Calculated properties

## Rb5UTe5 (space group #12)
r2SCAN+rVV10 results
hole mass along the b-axis: 5.3 m0
effective hole mass along a direction tilted 17° from the normal to the b–c plane: 7.8 m0
effective mass of holes at 17° to the c-axis: 9.7 m0